Simulation summary

Within r2SCAN+rVV10, MoO₃-II in P2₁/m, #11 is found to have a shear modulus of 49 GPa and a Young's modulus of 116 GPa.